compound; case; functional; remark; σ_ion (total, electron impact, 100 eV) [Å²]; σ_ion (total, electron impact, 200 eV) [Å²]; σ_ion (total, electron impact, 500 eV) [Å²]; σ_ion (total, electron impact, 1000 eV) [Å²]
gaseous BH2(NHtBu); name: (tert-butylamino)borane; binary-encounter-Bethe (BEB) theory on G0W0 levels//ωB97X-D3(BJ); not checked against measurements; 16.0; 12.6; 7.36; 4.45
gaseous AsH3; name: arsine; binary-encounter-Bethe (BEB) theory on G0W0 levels//ωB97X-D3(BJ); not checked against measurements; 4.96; 3.61; 1.98; 1.16